First-principles data

polar orthorhombic (Pca21) Hf0.5Zr0.5O2 with La on 12.5% of the cation sites and Mo on 6.25% of the cation sites, stress-free, one Hf13Zr13La4Mo2O64 SQS, most favourable unconstrained ferroelectric reversal path identified in a cell of 32 f.u. by HSE06 on r²SCAN+rVV10 geometries -> calculated Eg (at the transition state) 3.21 eV
polar Pca2₁ ZrO2 containing Nd on 6.25% of cation sites together with compensating O-site vacancies on 1.56% of O sites, on a (001) polar-phase template at -2% epitaxial strain, in its own energetically favored orientation, one Zr30Nd2O63 quasirandom configuration by PBEsol (remark: not checked against measurements; 4f levels left out) -> calculated Eg (counting any defect levels) 3.38 eV
Ti-doped t-Hf0.5Zr0.5O2 (P42/nmc, 12.5% Ti on cation sites), on a (001) polar-phase template at -2% epitaxial strain, in its own energetically favored orientation, one Hf14Zr14Ti4O64 quasirandom configuration by r²SCAN+rVV10 (remark: not checked against measurements; the tetragonal cell is distorted, and is tetragonal only on average) -> calculated Eg (counting any defect levels) 3.69 eV
Fe-substituted wurtzite GaN (4.17% cation-site substitution), stress-free, one Ga46Fe2N48 SQS, homogeneous ferroelectric reversal along the path through the layered-hexagonal nonpolar reference by HSE06 on r²SCAN+rVV10 geometries -> calculated Eg (at the transition state) 2.72 eV
cation-anion co-doped ZrO2 (Sc on 6.25% of metal sites, Cl on 3.12% of anion sites) in the antipolar orthorhombic Pbca phase, zero pressure, one Zr30Sc2O62Cl2 SQS by HSE06 on r²SCAN+rVV10 geometries (remark: not checked against measurements) -> calculated Eg (counting any defect levels) 5.33 eV
titanium-doped Hf0.25Zr0.75O2, monoclinic P21/c polymorph, 3.12% cation-site doping, zero pressure, one Zr24Hf7TiO64 SQS by HSE06 (remark: not checked against measurements) -> calculated Eg (counting any defect levels) 4.73 eV
polar orthorhombic (Pca21) Hf0.5Zr0.5O2 with Ba on 3.12% of the cation sites and compensating vacancies on 1.56% of the O sites, clamped to the polar phase's (111) plane at 0% biaxial strain, in its own lowest orientation, one quasi-random Zr16Hf15BaO63 cell by HSE06 on r²SCAN+rVV10 geometries (remark: not checked against measurements) -> calculated Eg (counting any defect levels) 5.40 eV
layered hexagonal GaN doped with 33.3 cat% Lu, held flat, on a wurtzite-phase (0001) template at +1% epitaxial strain, single quasirandom Ga32Lu16N48 supercell by PBEsol (remark: the same calculation in HSE06 missed its lab check) -> calculated Eg (counting any defect levels) 1.36 eV